Simulation summary

Ti-Pd compound TiPd7 [I4/mmm, #139]
functional: EAM (force field)
remark: without LO-TO splitting
highest zone-center phonon frequency: 252 cm-1